Calculated properties

According to PBEsol, Au3Cu [Pm-3m] (+2% biaxial strain in the (110) plane, other dimensions held) (remark: doubtful) has a density of states N(E) averaged over approximately EF ± 0.2 eV of 0.335 states/eV per atom and an average Fermi velocity of 8.425 10⁵ m/s.